Calculated properties

At the SCAN level, the point defect Bi<sub>Sn</sub> in SnSi<sub>2</sub>As<sub>4</sub> [P-42m] (1 in every 4 substituted) shows a calculated HOMO-LUMO gap of 0.000 eV.

At the DFT-HSE06 level, Au substituting for Zn in ZnWO4 [P2/c] (1 in 4) shows a calculated HOMO-LUMO gap of 1.247 eV, a total spin moment m<sub>s</sub> of the cell of 1 μB and a maximum atom-resolved spin moment of 0.558 μB.

According to GFN1-xTB (tight binding), Ge<sub>2</sub>Si [Pmm2] has a calculated HOMO-LUMO gap of 0.000 eV.

At the DFT-HSE06 level, the point defect V<sub>Zr</sub><sup>0</sup> in zirconium titanium oxide ZrTi<sub>2</sub>O<sub>6</sub> [C2] (36-atom host supercell) shows a calculated HOMO-LUMO gap of 0.238 eV, a total spin moment m<sub>s</sub> of the cell of 2 μB and a maximum atom-resolved spin moment of 0.427 μB.

According to DFT-r2SCAN, the point defect Sn<sub>Si</sub><sup>0</sup> (site 1 of 3) in Sn<sub>4</sub>Si<sub>3</sub>Ge<sub>5</sub> [P3m1] (36-atom host supercell) has a calculated HOMO-LUMO gap of 0.000 eV.

According to DFT (LDA), the point defect Ge<sub>P</sub> (site 2 of 3) in ordered AlP<sub>0.6</sub>As<sub>0.2</sub>Sb<sub>0.2</sub> [R3m] (1 in every 12 substituted) has a calculated HOMO-LUMO gap of 0.000 eV.

According to DD-PBE0, the point defect P<sub>S</sub> (site 5 of 5) in ordered Cd<sub>0.6</sub>Zn<sub>0.4</sub>S [R3m] (P doping level: 5%) has a calculated HOMO-LUMO gap of 0.000 eV.

According to DFT (LDA), the point defect Sb<sub>In</sub><sup>0</sup> (site 4 of 5) in ordered InP<sub>0.8</sub>Sb<sub>0.2</sub> [Cm] (30-atom host supercell) has a calculated HOMO-LUMO gap of 0.183 eV.

At the DD-r2SCANH level, the point defect S<sub>Se</sub> (site 2 of 2) in ordered PbSe<sub>0.5</sub>Te<sub>0.5</sub> [P2/m] (1 in every 6 substituted) shows a calculated HOMO-LUMO gap of 1.036 eV.

According to vdW-DF3-opt1, ordered Ga<sub>0.25</sub>Al<sub>0.75</sub>As<sub>0.625</sub>Sb<sub>0.375</sub> [Cm] has a calculated HOMO-LUMO gap of 0.040 eV.

At the MS1 level, Ba on the K site (next to 3 Bi and 6 K) in RbK2Bi [P-6m2, No. 187] (1-in-12 replacement) (remark: doubtful: the moment doesn't fit the electron count, so bands are partly filled on this k-mesh) shows a calculated HOMO-LUMO gap of 0.000 eV.

According to DD-r2SCANH, the point defect H<sub>O</sub> (next to 2 V) in cubic hafnium vanadate [Pa-3] (1 in every 28 substituted) has a calculated HOMO-LUMO gap of 2.866 eV, a total spin moment m<sub>s</sub> of the cell of 1 μB and a maximum atom-resolved spin moment of 0.454 μB.

At the DFT-HSE06 level, a neutral P vacancy (site 1 of 3) in Al6P3AsSb2 [Pm] (24-atom cell) shows a calculated HOMO-LUMO gap of 0.000 eV.

According to DFT-r2SCAN, a neutral Sn interstitial in Pb4Sn2S3Te3 [P3m1] (48-atom cell) has a calculated HOMO-LUMO gap of 0.000 eV.

According to DFT-PBEsol, the point defect Al<sub>Mn</sub> (site 2 of 2) in α-manganese(II) molybdate [C2/m] (Al doping level: 25%) (remark: not the ground state) has a calculated HOMO-LUMO gap of 0.000 eV.

According to DFT-HSE06, the calcium copper zinc phosphide Ca<sub>3</sub>Cu<sub>2</sub>Zn<sub>2</sub>P<sub>4</sub> [P-3m1] has a calculated HOMO-LUMO gap of 0.682 eV.